Calculated properties

Calculations on thermal ALD of Ru on Ru(0001) with a Ru(EtCp)(dmpd) dose, a CH3CH2I dose and a H2 dose in sequence (doses: 10 Pa for 2 s then 100 Pa for 10 s then 100 Pa for 10 s, with 5 s purges, dmpd: 2,4-dimethylpentadienyl) with a mean-field microkinetic model on RPBE//rev-vdW-DF2 (worse than guessing on published processes) (remark: this model missed its lab check; the model has no sink for the precursor's carbon, so any that stays limits growth; no growth of Ru; that may be false, as this functional puts deposition too far uphill) yield a net Ru deposition per ALD cycle at 100 °C of 0.00 atoms/nm².